First-principles data

[rev-vdW-DF2] Ag1 Br12 Cu1 Pd2 (space group C2/m): cell volume per atom = 27.6 A^3/atom
[optPBE-vdW] Co1 Ge2 Ni3 Si2 Y2 (space group I2₁2₁2₁) (remark: doubtful: it includes the strain energy of another functional's geometry): alloy formation enthalpy from the P-4m2 parent compounds Y₂CoNi₃Ge₄ and Y₂CoNi₃Si₄ = 5.424 meV/atom
[DFT-PBEsol] Cu1 Ni5 (space group P4/mmm), (1 1 0) surface plane, 3.5 Å film: DOS within ~0.2 eV of EF = 1.689 states/eV per atom, largest on-site spin moment = 0.748 μB
[HSE12s] Ag1 Co1 Zr4 (space group P4/mmm), (1 1 0) surface plane, 9.0 Å film (remark: doubtful: the cells may be in different spin or electronic states, so their differences needn't come from the stated change): DOS spin polarization near EF = -6.03 %
[DFT-HSE06] ordered GaP₀.₂₅As₀.₅Sb₀.₂₅ (space group Pm), Si-for-As substitution (SiAs) (site 1 of 2), 1 in 8 (remark: doubtful): energy of substitution = 1.61 eV
[r²SCAN+D3(BJ)-ATM] Al1 In5 P4 Sb2 (space group P1), Ru-for-In substitution (RuIn) (site 1 of 5), 1 in 20 (remark: doubtful): energy of substitution = 1.10 eV
[DFT-r2SCAN] ordered In₀.₂₅Ga₀.₅Al₀.₂₅Sb (space group I-4): lattice constant a = 6.255 Å, lattice constant c = 12.47 Å
[PET-MAD-S 1.6 (machine-learned potential)] Ag6 Ca2 Zn1 (space group P-3m1): arithmetic mean of the Voigt and Reuss shear moduli = 14.70 GPa, Young's modulus E in the Hill approximation = 40.91 GPa, elastic stiffness coefficient c11 = 91.19 GPa, elastic stiffness coefficient c12 = 46.16 GPa, elastic stiffness coefficient c13 = 54.35 GPa, elastic stiffness coefficient c33 = 75.02 GPa
[HSE06+D3(BJ)] Br6 Li2 Th1 (space group P-31m): calculated smallest direct gap = 5.461 eV
[DFT-r2SCAN] As1 B2 Ir5 Mg2 (space group P4/mbm): lattice constant a = 9.399 Å, lattice constant c = 2.955 Å
[EV93] Se6 V1 Zr2, Br-for-Se substitution (Br_Se) in a sheet, 1 in 24: DOS within ~0.4 eV of EF = 0.406 states/eV per atom, DOS spin polarization near EF = 80.22 %, largest on-site spin moment = 1.395 μB
[HISS] Hf2SeTe3 (space group Pm), sheet, 3 layers (remark: doubtful): IP = 5.24 eV
[DFT-PBEsol] Al1 Cu1 Pt1 Zr1 (space group F-43m), (1 1 0) surface plane, 4.5 Å film (remark: doubtful): E_vac − EF = 4.07 eV
[EAM (force field)] Au4 Cu1 (space group I4/m): wavenumber of the lowest-lying optical phonon at the Brillouin zone centre (negative if imaginary) = 71.90 cm⁻¹
[DFT-r2SCAN] Br1 Ca2 N1 (space group R-3m), (11-20) surface plane, 3.7 Å film: E_vac − E_CBM = 1.58 eV
[DFT-HSE06] Ge2 Ni1 Ru1 Ti2 (space group Pmn2₁), (1 0 0) surface plane, 7.6 Å film (remark: doubtful: it includes the strain energy of another functional's geometry): specific surface energy = 2.20 J m⁻²